Simulation summary

r2SCAN + harmonic transition-state theory predicts that Ge dangling bond with two Ge and one O back bonds near the Ge(001)/Al₂O₃ interface (0.9 Å into the Ge from interface 1, the upper (001) face of Ge against Al2O3, total charge 0, reaction: Ge• + HCl → Ge-Cl + H) (remark: one path at one site in one model; the released atom ends up bonded, not free; only H's modes are counted, with one too many at the saddle; no tunnelling; not checked against measurements) has a kinetic isotope effect on the forward rate, hydrogen over deuterium (at 125 °C) of 2.0, a kinetic isotope effect on the forward rate, hydrogen over deuterium (at 400 °C) of 1.4, a kinetic isotope effect on the reverse rate, hydrogen over deuterium (at 125 °C) of 1.4 and a kinetic isotope effect on the reverse rate, hydrogen over deuterium (at 400 °C) of 1.2. hybrid DFT (HSE06) predicts that Ir replacing Si (Ir_Si) in zinc blende SiGe in F4̄3m (ordered alloy, total magnetic moment 1 μB for q = 0 and 0 μB for q = -1) (remark: the same atoms are lower as another defect; the spin is unsure; such energies were too low in their lab check) has a vertical emission energy if radiative (electron capture at charge 0) of 0.09 eV, a vertical photoionization energy (electron release from charge -1) of 0.46 eV, a vertical emission energy if radiative (hole capture at charge -1) of 0.63 eV and a vertical photoionization energy (hole release from charge 0) of 1.00 eV.